## NbF$_{4}$(OH$_{2}$) + F⁺ + 2e⁻ channel in the electron ionization of gas-phase NbF$_{5}$(OH$_{2}$)
PBE0-D3(BJ)//ωB97X-D3(BJ) results
remark: not checked against measurements
thermochemical onset at 0 K: 22.67 eV

## HBr on Si(111) whose top Si atoms each carry one CH$_{3}$, 0.87 intact molecules per nm²
RPBE-D3//r2SCAN+rVV10 results
remark: not checked against measurements
adsorption energy (negative if bound): -0.15 eV

## amorphous SiO2 with 4.1 OH per nm², etch step (*O)3Si(OH) + HF(g) → (*O)2SiF(OH) + *OH (HF breaking the Si-O back bond, with a neighbouring group of the surface as the proton's relay), at a site where one Si atom starts bonded to O at 1.60, O at 1.63, O at 1.64, O at 1.64 Å, 1.45 nm² cell
HSE06-D3(BJ)//r2SCAN+rVV10 results
remark: r2SCAN+rVV10 missed its lab check on barriers; a higher saddle may lie on the way; a lower path may exist; one patch of a glass that a learned potential made; one site of one small amorphous model; the saddle covers only a later part of the step; the surface is metastable, as it has a lower form
activation barrier relative to the adsorbed state: 2.49 eV
transition-state energy vs. reactants at infinite separation: 1.92 eV

## HCl/a-HfO$_{2}$ at 0.8 HCl adsorbed per nm², with 6.7 OH per nm² before adsorption, reaction HCl(g) → HCl(surface, split or whole), in-plane supercell area: 1.20 nm2
rev-vdW-DF2//r2SCAN+rVV10 results
remark: not checked against measurements; a rebuilt layer, which a real surface needn't reach; one patch of a glass that a learned potential made
mean energy of reaction for building up this coverage from zero: -1.58 eV

## a-In–Ga–Zn–O with cation ratio In:Ga:Zn = 1:1:2, O atom (neighbours Zn at 1.84 Å (which has 3 O), Zn at 1.97 Å (4 O), Zn at 1.98 Å (5 O); 3.31 Å from the defect) at an O vacancy (charge +1; the missing O was bonded to 2 In and 2 Zn; nearest metals Zn at 2.0 Å, In at 2.1 Å, In at 2.3 Å, Zn at 2.4 Å and In at 3.2 Å)
HSE06 on r2SCAN geometries results
remark: not checked against measurements; a learned potential made the glass; this form is never the stable one in HSE06
¹⁷O isotropic hfcc: -24.7 MHz
principal ¹⁷O HFCC (smallest in magnitude): -15.6 MHz
¹⁷O hyperfine tensor eigenvalue of second-largest magnitude: -15.7 MHz
¹⁷O hyperfine tensor eigenvalue of greatest magnitude: -42.8 MHz

## amorphous Al$_{2}$O$_{3}$ with 7.2 OH/nm², reaction [C5H5N]* + Mo(CO)6 → [C5H5N]Mo(CO)5* + CO at a full inhibitor layer of pyridine (bound by pyridine → pyridine*; 0.9 per nm²), A = 1.11 nm², P = 10 Pa
transition-state theory on HSE06-D3(BJ)//r2SCAN+rVV10 results
remark: not checked against measurements; a product has no bond to the surface, and might desorb; from a constrained structure, not a true saddle; one patch of a glass that a learned potential made; other bonds change too; the slab has a lower form; with estimated vibrations
log10 of the net rate per site in s⁻¹ at 150 °C, ignoring competing reactions: -18.5
log10 of the net rate per site in s⁻¹ at 250 °C, ignoring competing reactions: -15.0
log10 of the net rate per site in s⁻¹ at 350 °C, ignoring competing reactions: -12.6

## a-In–Ga–Zn–O with cation ratio In:Ga:Zn = 3:1:2, Zn atom (bonded to 4 O; 3.23 Å from the defect) at interstitial H (charge -1; as H on metal; nearest metals Zn at 1.7 Å, In at 2.0 Å, Ga at 2.9 Å, Zn at 2.9 Å and Zn at 3.2 Å)
DFT-r2SCAN results
remark: such values missed their lab check; a learned potential made the glass; usually not the lowest form at this charge
nuclear quadrupole coupling constant C_Q of ⁶⁷Zn: 17.4 MHz
asymmetry η$_{Q}$ of the quadrupole coupling tensor: 0.48

## non-polar orthorhombic (Pbcn) HfO$_{2}$ with Si on 3.12% of the cation sites and uncompensated vacancies on 3.12% of the O sites, fully relaxed Hf$_{31}$SiO$_{62}$ supercell, one special quasi-random structure
DFT-r2SCAN results
remark: not checked against measurements
shortest edge length of the pseudo-cubic unit cell: 4.898 Å
median of the three pseudocubic lattice parameters: 5.194 Å
longest pseudocubic lattice parameter: 5.732 Å

## VI$_{3}$ + I⁺ + 2e⁻ channel in the electron ionization of gas-phase VI$_{4}$
r2SCAN-D4//ωB97X-D3(BJ) results
remark: not checked against measurements; includes a large, rough spin-orbit shift
thermochemical onset at 0 K: 12.50 eV

## bare Cu(100), ordered monolayer of the carboxylic acid C12H24O2 (R-COOH → RCOO* + ½ H2, R = undecyl), 4.51 molecules per nm², 2 per cell
BEEF-vdW on rev-vdW-DF2 geometries results
remark: not checked against measurements
energy change per molecule on reaction of the gas with the uncoated surface (negative if energy is released): -1.44 eV
bare-substrate work function: 4.73 eV

## single N$_{2}$ molecule in an interstitial position in amorphous 1:1 In-Ga oxide, E$_{F}$ = E$_{C}$, N$_{2}$ gas reference
DFT-HSE06 results
remark: a learned potential made the glass; not checked against measurements; without dispersion
std. dev. of E$_{form}$ over sites bordering voids at charge 0: 0.51 eV

## gaseous Cu(acac)(OH2)⁺, cation of: (acetylacetonato)(aqua)copper
ωB97M-V//ωB97X-D3(BJ) results
remark: a structure keeps a stray imaginary mode
ground-state multiplicity: 2